Computed values

| Compound | Symmetry | System | Functional | Remark | Shortest Ba–P bond length, q = +2 [Å] | off-center distance of the Ba dopant, charge state +2 [Å] |
|---|---|---|---|---|---|---|
| cubic Ga3AlP4 | No. 215 | Ba incorporated on the Al sublattice (BaAl), atomically ordered alloy | HSE06 hybrid DFT | this charge state isn't settled | 2.93 | 0.99 |